Calculated properties

r2SCAN+rVV10 predicts that the reaction Si3H8(g) → Si3H7* + H* (dissociative adsorption; Si3H7 goes to the Si rest atom and H to the Si adatom) at an adatom and the nearest rest atom (bare Si and bare Si) on clean Si(111)-(2×2) adatom reconstruction (lateral cell area of 1.54 nm²) has a d(Si-Si) of the new bond, product of 2.35 angstrom and a H-Si bond length of the newly formed bond in the product of 1.50 angstrom.